DFT results

AlIn2PSb2 (space group Cm, No. 8) by DFT-PBE → volume 30.4 Å³/atom
ZnSnO3 (zinc metastannate) (space group C2/m, No. 12) by rigid-ion Morse (force field) → volume 12.1 Å³/atom
PtSSe (space group P3m1, No. 156), P3m1 ordering, 25% unlike pairs by PBE+D3(BJ) → volume 19.7 Å³/atom
NbAgLi2O4 (space group P-6m2, No. 187), under 4 GPa by DFT-PBEsol → volume 12.0 Å³/atom
CoFeSi4 (space group R-3m, No. 166) by DFT-PBE → volume 12.9 Å³/atom
GeSiO4 (space group P63, No. 173), (0001)-plane biaxial strain: -0.5% by rigid-ion Morse (force field) (remark: doubtful) → volume 18.7 Å³/atom
BiSbTe3 (space group Immm, No. 71) by SevenNet-l3i5 (machine-learned potential) → volume 33.6 Å³/atom
SrB6 (strontium hexaboride) (space group Pm-3m, No. 221) by SCAN → volume 10.4 Å³/atom
GeSc2Se2Te2 (space group Imm2, No. 44), uniaxially strained by -3% along [001] by DFT-PBE → volume 26.1 Å³/atom
SnGe5Si2 (space group P3m1, No. 156), P3m1 ordering, 20% unlike pairs by DFT-PBEsol → volume 23.4 Å³/atom
SnMnAg2 (space group Fm-3m, No. 225) by DFT-PBEsol → volume 17.6 Å³/atom
Ga2Fe12Mn3Ba2 (space group R-3m, No. 166) by DFT-PBE → volume 14.4 Å³/atom
GaInN2 (space group P-4m2, No. 115) by DFT-PBEsol → volume 13.3 Å³/atom
EuSnN2 (space group P3m1) by SCAN → volume 17.8 Å³/atom
NbTaTe5 (space group Pm, No. 6) by PET-OMat-S (machine-learned potential) → volume 36.2 Å³/atom
NbHfSr2O6 (space group P4/mmm, No. 123), under 5 GPa by DFT-PBEsol → volume 13.0 Å³/atom